optB88-vdW//rev-vdW-DF2 gives CH on the Al-precovered (14.3 atoms nm⁻²), Al/Co-terminated CoAl(110) surface (0.91 nm² cell) (remark: the same calculation in rev-vdW-DF2 missed its lab check on clean surfaces; the surface itself rearranges) a formation energy referenced to gas-phase CH4 and H2 of 0.69 eV and a change in adsorption energy relative to the clean surface (positive = weaker binding) of -0.24 eV. optB88-vdW//rev-vdW-DF2 predicts that Zr(C2H5)F3 on Al-terminated ZrAl3(110) with the ZrAl₃-type (D0₂₃) structure (remark: the same calculation in rev-vdW-DF2 missed its lab check) has a reaction energy to form it from solid zirconium and gaseous CH4, HF and H2 of -5.89 eV.